DFT results

Task: estimate the r2SCAN-D4/SMD//B3LYP-D4 with 12 explicit outer waters result for the ionization of [Pd(NH3)(H2O)3]²⁺ in water to H⁺ and the conjugate base [Pd(NH3)(OH)(H2O)2]⁺ (remark: the same calculation in ωB97M-V/SMD missed its lab check; the method's mean absolute error on like measurements is 2.6 log units).
Answer: pKa at 25 °C 0.1

Q: What does ωB97M-V/SMD//B3LYP-D4 with 12 explicit outer waters give for the acid dissociation [NbO(C6H5O2)(OH)2(H2O)] ⇌ [NbO(C6H4O2)(OH)2(H2O)]⁻ + H⁺ in water (ligand, in any protonation state: catecholate) (remark: this method missed its lab check; the method's mean absolute error on like measurements is 1.6 log units)?
A: The pKa at 25 °C is 2.5 and the standard Gibbs energy of reaction at 25 °C is 14.1 kJ/mol.

Task: estimate the ωB97M-V/SMD//B3LYP-D4 with no outer waters and a literature proton hydration energy result for the aqueous equilibrium [MnF2(H2O)4] ⇌ [MnF2(OH)(H2O)]⁻ + 2 H2O + H⁺ (remark: this method missed its lab check; the method's mean absolute error on like measurements is 4.1 log units).
Answer: pKa at 25 °C 10.4 and standard Gibbs energy of reaction at 25 °C 59.3 kJ/mol

Task: estimate the ωB97M-V/SMD//B3LYP-D4 with no outer waters and a literature proton hydration energy result for the aqueous equilibrium [MoO2(C2O4)(OH)(H2O)]⁻ ⇌ [MoO3(C2O4)]²⁻ + H2O + H⁺ (ligand, in any protonation state: oxalate) (remark: this method missed its lab check; the method's mean absolute error on like measurements is 4.1 log units).
Answer: pKa at 25 °C 3.1 and standard Gibbs energy of reaction at 25 °C 17.9 kJ/mol